Simulation summary

We ran r2SCAN on AuSc2Zn2 in Cm, monoclinic and found that its spectral reflectance R(λ) at 450 nm is 47 %, its spectral reflectance R(λ) at 550 nm is 52 %, its spectral reflectance R(λ) at 633 nm is 58 % and its spectral reflectance R(λ) at 650 nm is 59 %.